First-principles data

With r2SCAN, we obtain for ruthenium monosilicide (Pm-3m, cubic) (under [110] uniaxial tensile stress) (remark: not checked against measurements; in r2SCAN an instability sets in before the peak) an engineering tensile strain at the peak stress of 22.5 %.

Calculations on 1-octanethiol adsorbed on amorphous SiO2 with 4.1×10¹⁴ OH/cm² (2.90 nm² supercell) with r²SCAN+rVV10 (remark: one patch of a glass that a learned potential made; the slab has a lower form) yield a change in the cell's dipole moment on adsorption (positive if its positive end points outward) of -0.16 e Å, a zero-point correction to the adsorption energy of 0.03 eV and a harmonic entropy of adsorption (250 °C, 1 bar) of -198 J/(mol K).

With r²SCAN-D4//PBE0-D3(BJ), we obtain for the gas-phase reaction InMe2(hmds) → InMe2 + hmds (hmds: bis(trimethylsilyl)amido) (remark: not checked against measurements) a bond dissociation enthalpy at 298 K of 322.9 kJ/mol.

Calculations on Mo/N-terminated β-Mo2N(001) with adsorbed Mo(NH2)(OH) with rev-vdW-DF2 (remark: the program warned about an electronic state) yield a net Bader charge on the adsorbate of -0.45 e, a work function change on adsorption (one adsorbate per 1.08 nm²) of -0.46 eV and a highest harmonic wavenumber of the adsorbate of 3540 cm-1.

With ωB97X-D3(BJ), we obtain for the gas-phase abstraction TiF4 + CH3 → TiF3 + CH3F a reaction entropy at 298 K and 1 bar of 22.2 J/(mol K) and a zero-point contribution to the reaction enthalpy of 16.4 kJ/mol.

Calculations on gold incorporated on the zinc sublattice (AuZn) in wurtzite zinc oxide with r2SCAN yield a Bader charge of the Au atom (defect charge +1) of 0.86 e, a Bader charge of the Au atom (defect charge 0) of 0.65 e and a Bader charge of the Au atom (defect charge -1) of 0.38 e.

Calculations on the reaction Sc-O + H2O → Sc-OH + H-O of one molecule with one Sc-O bond in a-Sc2O3 (for a single typical 2.31 Å bond, target Sc 7-fold coordinated by O, leaving O 4-fold by Sc at 90°, 100° and 132° to the bond) with r²SCAN+rVV10 (remark: barely checked against measurements; a learned potential made the glass; other bonds change too; probably about 0.2 eV too low, to judge by coupled cluster on molecules; the search is unsure in glasses with a metal; a higher saddle may lie on the way) yield a transition-state energy (relative to the free gas and the empty glass) of 1.62 eV.

Calculations on the aqueous cleavage of the Si-N bond of SiF3-N(SiH3)2 (a cluster model of silicon nitride) by water (helped by NH4⁺) (3 additional explicit water molecules, 1 M etchant, associative mechanism) with r²SCAN-D4/SMD//B3LYP-D4 (remark: this method missed its lab check; in ωB97M-V/SMD it lies below a neighboring minimum, so is no barrier from that side) yield a Gibbs energy of the second transition state relative to the separated reactants (H transfer, 25 °C) of 4.9 kJ/mol.

With LDA, we obtain for Ga/Ta co-substituted Pca2₁ ZrO2 (Ga on 12.5% of cation sites, Ta on 12.5% of cation sites) (cell and ions relaxed to zero stress, single Zr24Ga4Ta4O64 SQS cell, single-domain state, 1 along the long axis, 3 along P measured from the fluorite phase) (remark: not checked against measurements; linear only in small strains) an elastic constant C11 of 317 GPa, an elastic constant C22 of 357 GPa, an elastic constant C33 of 373 GPa, an elastic constant C23 of 127 GPa, an elastic constant C13 of 98 GPa and an elastic constant C12 of 119 GPa.

With rev-vdW-DF2//r²SCAN+rVV10, we obtain for the etch reaction Cu(s) + 2 HCl(g) + 2 pyridine(g) → CuCl2(py)2(g) + H2(g) (py = pyridine) of Cu bulk (Fm-3m) (remark: only r2SCAN+rVV10 has a lab check's verdict) an overall reaction energy per atom removed of -0.62 eV.

With DD-RSH-CAM, we obtain for cobalt incorporated on the hafnium sublattice (CoHf) in m-hafnium oxide a distance from the Co atom to its nearest neighbour, O (charge +1) of 1.86 Å, a displacement of the Co atom from the lattice site (charge +1) of 0.34 Å, a distance from the Co atom to its nearest neighbour, O (charge 0) of 1.85 Å, a displacement of the Co atom from the lattice site (charge 0) of 0.34 Å, a distance from the Co atom to its nearest neighbour, O (charge -1) of 1.88 Å and a displacement of the Co atom from the lattice site (charge -1) of 0.21 Å.

Calculations on manganese incorporated on the gallium sublattice complexed with a gallium vacancy (MnGa–VGa) in alpha-gallium nitride (net spin moment: 5 μB for charge 0, 4 μB for charge -1) with r2SCAN (remark: the spin is unsure; a lower electronic state was found; such values missed their lab check) yield an emission width at 0 K (electron capture at charge 0) of 0.31 eV and an emission width at 0 K (hole capture at charge -1) of 0.33 eV.

With HSE06, we obtain for Ca/O co-substituted wurtzite Al0.67Sc0.33N (4.17% of cation sites Ca, 4.17% of anion sites O) (single-domain, fully relaxed Al30Sc16Ca2N46O2 supercell, one special quasi-random structure) (remark: the same calculation in r2SCAN+rVV10 missed its lab check) a piezoelectric constant d33 of 32.3 pm/V, a piezoelectric constant d31 of -11.2 pm/V, a piezoelectric constant d15 of -2.1 pm/V and a piezoelectric constant d33,f of a clamped film (along c) of 16.11 pm/V.

With rev-vdW-DF2, we obtain for Al(C2H5)(acac) adsorbed on Al/Co-terminated CoAl(110) (acac: acetylacetonate) (remark: the program warned about an electronic state) a shortest bond from adsorbate Al to surface Co of 2.43 Å, a shortest bond from adsorbate Al to surface Al of 2.71 Å, a shortest bond from adsorbate C to surface Co of 2.05 Å, a shortest bond from adsorbate C to surface Al of 2.49 Å, a shortest bond from adsorbate O to surface Al of 1.89 Å and a Al-C bond length within the adsorbate of 1.97 Å.

With self-consistent HSE06 on r²SCAN+rVV10 geometries, we obtain for (001)-oriented polar orthorhombic HfO2 (space group Pca2_1) between short-circuited (111)-oriented aluminum electrodes (tFE = 8 cation layers, Al (fcc) strained to the FE, abrupt interfaces, single domain, P referenced to Fm-3m fluorite) (remark: not checked against measurements; the electrode is strained by up to 7.3%; a hybrid is unreliable in the metal) an out-of-plane electric field in the film (negative if it opposes the polarization) of 0.4 MV/cm.

With rev-vdW-DF2, we obtain for P2(ads) → 2 P(ads) on mixed-terminated (Al/Rh) RhAl(110) (remark: not checked against measurements; an adsorbate's atoms are at most weakly bonded to each other) a reaction energy (each species adsorbed separately) of 0.32 eV.